The vacancy–fluorine complex (V_N–F_O) in sinoite (Si2N2O) (charge -1, spin 1/2, about C1 symmetry, nucleus: Si with 1 F at 1.68 Å, 2 N at 1.82 Å and 1 Si at 2.51 Å, with the most spin) was studied in HSE (remark: the isotropic part lacks core polarization), where its smallest-magnitude principal value of the ²⁹Si hyperfine tensor equals -226 MHz, its ²⁹Si principal hyperfine coupling constant (intermediate in magnitude) equals -236 MHz and its ²⁹Si principal hyperfine coupling constant of largest magnitude equals -318 MHz.